Simulation summary

DFT-HSE06 predicts that a neutral missing La atom (next to 5 Al, 4 Au and 2 La) in La₃AuAl₃ [C2/m] (42-atom supercell, elemental reference states) (remark: doubtful: it includes the strain energy of another functional's geometry) has a formation energy of 2.46 eV.
PET-OMat-S (machine-learned potential) predicts that a neutral Y-on-Mg antisite defect in Mg₃Y₃PtCuZn [P3] (27-atom supercell, elemental reference states) has a formation energy of 0.45 eV.
DFT-PBEsol predicts that a neutral Co-on-Ni antisite (next to 4 Co, 4 Ni and 4 Pt) in CoPt2Ni2 [I4mm] (25-atom cell, from the pure elements) has a formation energy of -0.08 eV.
DFT-HSE06 predicts that a neutral missing Cr atom in Ti₃CrN₄ [R3̄m] (32-atom supercell, elemental reference states) (remark: doubtful: it includes the strain energy of another functional's geometry) has a formation energy of 1.41 eV.